When a neutral Zn-site vacancy (site 2 of 7) in monoclinic HgZn7SeTe7 (No. 6) (32-atom cell, chemical potentials of the pure elements) is calculated with GGA-PBEsol, the formation energy E_f is 2.02 eV.